Calculated properties

At the r2SCAN+rVV10 level, Ta5NbC2As2 (space group Amm2) (remark: doubtful) shows a DOS within ~0.2 eV of EF of 0.448 states/eV per atom.

At the PBEsol level, tetragonal TiNiZn₄Cd₂ (space group P4/mmm, tetragonal) shows a DOS within ~0.2 eV of EF of 0.410 states/eV per atom.

According to LAK, tetragonal Ru₃Pt₂NiAl₂ (space group P4/mmm, tetragonal) (applied [001]–[110] shear of +5.4%) has a DOS within ~0.2 eV of EF of 0.929 states/eV per atom.

At the r2SCAN level, tetragonal Ti₄NbCo₅ (space group P4/mmm, tetragonal) (at 8 gigapascals) (remark: doubtful) shows a DOS within ~0.2 eV of EF of 0.724 states/eV per atom and a largest local spin magnetic moment μ_spin of 1.192 μ_B.

At the LDA level, CoNiCuAl2 (space group P3m1) (at 3 GPa) shows a DOS within ~0.2 eV of EF of 0.552 states/eV per atom.

At the LDA level, NbAg3 (space group P4/nmm) (-1.5% uniaxial strain along [001]) shows a DOS within ~0.2 eV of EF of 0.426 states/eV per atom, a ΔE vs. the undeformed cell of 1.477 meV atom⁻¹ and a σ (uniaxial, tension positive) of -1.935 GPa.

At the HSE06 level, orthorhombic PuPt (space group Cmcm, orthorhombic) shows a DOS within ~0.2 eV of EF of 0.498 states/eV per atom, a near-EF spin polarization of 16.51 % and a largest local spin magnetic moment μ_spin of 4.822 μ_B.

At the PBEsol level, tetragonal Fe₆TlSn (space group P4/mmm, tetragonal) shows a DOS within ~0.2 eV of EF of 0.915 states/eV per atom, a near-EF spin polarization of -45.52 %, a largest local spin magnetic moment μ_spin of 2.557 μ_B, an E_MCA (positive: easy axis, negative: easy plane) of -0.002 meV atom⁻¹, a magnetocrystalline anisotropy energy density (positive for an easy axis) of -0.026 MJ/m³ and a M_orb for the most magnetic atomic species of 0.070 μ_B.